DFT results

crystal; space group; system; method; minimum optical phonon frequency ω_min at the Γ point (imaginary modes negative) [1/cm]
rock-salt HfN; Fm-3m; -1% equibiaxial strain in (001); PET-OMat-S (machine-learned potential); 463.5